Q: What does r²SCAN give for MoFe2ZnN in P4/mmm, #123?
A: The Zn-site V_zz is 4.95 ×10²¹ V/m², the (V_xx − V_yy)/V_zz at the Zn site is 0.07, the absolute value of the nuclear quadrupole coupling constant of zinc is 14.6 MHz, the max. NQR freq. (Zn) is 4.38 MHz, the N-site V_zz is -2.68 ×10²¹ V/m² and the (V_xx − V_yy)/V_zz at the N site is 0.00.